DFT results

Q: What does optPBE-vdW give for AgCu [P-3m1] (remark: without LO-TO splitting)?
A: The highest zone-center phonon frequency is 210 cm⁻¹.

Q: What does PET-OMat-S (machine-learned potential) give for CaZnIn [I4/mmm]?
A: The formation energy is -0.29 eV per atom.

Q: What does DFT-LDA give for MgLaAgP2 [P3m1]?
A: The hole mass (harmonic mean over directions) is 0.347 m_e, the shear modulus (Hill average) is 47.04 GPa, the Young's modulus (Hill average) is 119.3 GPa, the elastic constant C11 is 158.0 GPa and the elastic constant C12 is 49.54 GPa.

Q: What does DFT (PBEsol) give for Ca₆La₃SrBa₂ [I4mm] (under biaxial strain of +3% in the (110) plane)?
A: The lowest optical phonon at the zone centre (negative if imaginary) is 32.51 cm⁻¹.